We ran r2SCAN-D4/SMD//B3LYP-D4 with 12 explicit outer waters on the aqueous equilibrium [Pb(H2O)6]²⁺ + C2H4O7P2⁴⁻ ⇌ [Pb(C2H4O7P2)(H2O)]²⁻ + 5 H2O (ligand, in any protonation state: 1-hydroxyethane-1,1-diphosphonate) (remark: the same calculation in ωB97M-V/SMD missed its lab check; the method's mean absolute error on like measurements is 1.9 log units) and found that its log10 of the binding constant at 25 °C is 17.9.